DFT results

rev-vdW-DF2 gives Zr(C2H5)Br3 adsorbed on Al-terminated D023-ZrAl3(110) an intramolecular Zr–H bond length of the adsorbed species of 2.17 Å and a d(C–C) in the adsorbate of 1.54 Å.